{"compound": "Cs2 Sb1", "space_group": "Pnma", "method": "rev-vdW-DF2", "formation energy [eV/atom]": -0.49}
{"compound": "I3 K1 O13 V2", "space_group": "Ima2", "method": "r²SCANh", "formation energy [eV/atom]": -1.23}